[DFT (r2SCAN)] AlPtMg₂ (space group P6₃/mmc), (0001) slab, t_film = 12.9 Å: mean nearest-neighbour distance = 2.669 Å, distance between the top and bottom atomic planes of the slab = 11.32 Å, smallest interatomic separation = 2.511 Å
[DFT (r2SCAN)] Ag₃Au₇ (space group P1̄): D(E) averaged from about 0.4 eV below to about 0.4 eV above E_F = 0.247 states/eV per atom
[hybrid DFT (HSE06)] Rb2VF2Cl4 (space group C2/m), (110) surface, 16.8 Å film: E_vac − E_CBM = 4.5 eV
[DFT (r2SCAN)] Ti₂ScBa₃O₉ (space group P3̄m1): D(E) averaged from about 0.4 eV below to about 0.4 eV above E_F = 0.436 states/eV per atom, near-E_F spin polarization = -44.95 %, largest atomic spin magnetic moment = 0.200 Bohr magnetons
[hybrid DFT (HSE06)] AgAs₂ (space group P2₁/c), (001) slab, t_film = 7.7 Å: calculated E_gap = 0.0 eV
[r2SCAN+rVV10] lacunar spinel GaV₄S₈ (space group F4̄3m), (001) slab, t_film = 4.8 Å: largest atomic spin magnetic moment = 1.287 Bohr magnetons
[HSEsol] Ti2Ta2Ru3Cu (space group R3m), Pt substituting for Cu, 1 in 4: D(E) averaged from about 0.4 eV below to about 0.4 eV above E_F = 0.420 states/eV per atom
[revTPSS] ordered Sn₀.₂₅Ge₀.₇₅O (space group P1) (remark: doubtful: it includes the strain energy of another functional's geometry): energy of mixing ΔE_mix (reference states: GeO and SnO, both in space group Pca21) = -5.861 meV/atom
[SOGGA] delafossite copper indium oxide (space group R3̄m), Ti atom occupying a Cu lattice site (TiCu), 1 out of 7: ΔE_sub = -0.6 eV
[PBEsol+D3(BJ)] AlGa₅NP₅ (space group Pm), neutral P on the Ga site (PGa) (site 1 of 5), 24-atom supercell, elemental reference states (remark: doubtful: it includes the strain energy of another functional's geometry): E_f = 2.3 eV
[LAK] InLiRb₂F₆ (space group Fm3̄m), neutral In vacancy (VIn), 40-atom supercell: total spin moment per cell = 3 Bohr magnetons, largest atomic spin magnetic moment = 0.360 Bohr magnetons
[DFT (PBEsol)] CoIr₄ (space group I4/m), (110) slab, t_film = 4.2 Å: D(E) averaged from about 0.2 eV below to about 0.2 eV above E_F = 1.839 states/eV per atom, near-E_F spin polarization = -12.97 %, largest atomic spin magnetic moment = 1.125 Bohr magnetons
[DFT (PBEsol)] Al₃PtCo₂Zr₃ (space group P6̄2m), Ru atom occupying a Co lattice site (RuCo), 1 out of 6: D(E) averaged from about 0.4 eV below to about 0.4 eV above E_F = 0.606 states/eV per atom
[DFT (PBEsol)] UNiSb2 (space group P4/nmm): net magnetization = 0.4 μ_B/atom
[PET-OMAD-S (machine-learned potential)] Mg₃Si₂ (space group P4/mbm), neutral Kr interstitial (Krᵢ), Si-rich limit, 40-atom supercell: E_f = 4.0 eV
[DFT (PBEsol)] ordered Ge₀.₆₂₅Si₀.₃₇₅ (space group P4̄m2), neutral Si vacancy (VSi) (next to 2 Ge and 2 Si), 32-atom supercell: calculated HOMO-LUMO energy gap ΔE_HL = 0.000 eV
[HISS] NaAg2AsO4 (space group I-42m), (100) surface, 4.9 Å film: calculated minimum direct band gap = 3.237 eV
[PET-OMat-S (machine-learned potential)] Fe₃Mn₂ (space group C2/m): lowest zone-center optical phonon frequency (negative if imaginary) = 137.1 1/cm
[PBEsol+DMFT] CdCN₂ (cadmium cyanamide) (space group R3̄m), Mn atom occupying a Cd lattice site (MnCd), 6.25% Mn-doped: max. long-lived d moment (PM state) = 4.800 Bohr magnetons, largest unscreened (instantaneous) d-shell local moment = 4.821 Bohr magnetons
[DFT (PBEsol)] AlGa₂As₃ (space group R3), Sn atom occupying an Al lattice site (SnAl) (site 1 of 2), 1 out of 8 (remark: doubtful): ΔE_sub = 1.5 eV
[SevenNet-l3i5 (machine-learned potential)] Fe3Si4 (space group C2/m), (010) surface, 7.2 Å film: surface energy = 2.1 J/m2
[DFT (PBEsol)] SnSiGe₂Se₈ (space group C2): enthalpy of formation = -0.3 eV atom⁻¹
[DFT (PBEsol)] WRuO₅ (space group Pmma), (100) slab, t_film = 5.8 Å: surface energy = 1.0 J/m2
[hybrid DFT (HSE06)] VWO₄ (space group Pmn2₁), (100) slab, t_film = 7.0 Å (remark: doubtful): E_vac − E_CBM = 4.0 eV